Computed values

calcium monoaluminate in P2$_1$/m, monoclinic, $\mathrm{Al_{Ca}}$ defect by HSE06 => ε(+/0) − E$_v$ 4.87 eV, E$_c$ − ε(+/0) 2.02 eV, ε(0/−) − E$_v$ 5.18 eV, E$_c$ − ε(0/−) 1.70 eV, ε(−/2−) − E$_v$ 6.61 eV, E$_c$ − ε(−/2−) 0.27 eV
CaIn$_2$ in P6$_3$/mmc, hexagonal, Ca/In site exchange, charge: 0 by r2SCAN (remark: ends as another defect, in which an exchanged atom lies far from the site that it was given) => formation energy of a close antisite pair 2.86 eV
Ti$_3$W(012) surface in P2$_1$/m, monoclinic, outermost layer Ti$_3$W, subsurface Ti$_3$W by r2SCAN => direction-averaged surface stress (tensile positive) 1.6 N/m
Ti$_6$Ga$_2$O(110) surface in Fm$\bar{3}$m, cubic, outermost layer 2 Ti, subsurface Ti$_2$Ga$_2$O, from the bulk band edges by HSE06 => ionisation energy 3.82 eV
disilicon dinitride oxide in Cmc2$_1$, orthorhombic, $\mathrm{V_{O}}$-$\mathrm{Al_{Si}}$ pair by r2SCAN => ε(+/−) − E$_v$ 1.44 eV
Sr$_2$Ge$_3$O$_8$(100) surface in C2/m, monoclinic, outermost layer Sr, subsurface O, from the bulk band edges by HSE06 => conduction band minimum below the vacuum level -1.26 eV
FeSi-type rhodium monosilicide(210) surface, outermost layer Si, subsurface Si by r2SCAN => direction-averaged surface stress (tensile positive) 1.9 N/m
Ni in Fm-3m, Cu migration by the vacancy mechanism, fcc, on Ni's site, paired with a vacancy of Ni by r2SCAN => migration barrier for 3D diffusion 1.23 eV, highest saddle-point energy for solute jumps 0.97 eV, activation energy for diffusion (E$_a$) 2.73 eV, single-vacancy formation energy 1.52 eV, solute-vacancy binding energy (positive = attractive) 0.02 eV; vs experimental value: Ni (Fm-3m): activation energy of diffusion = 2.68 eV (for Cu)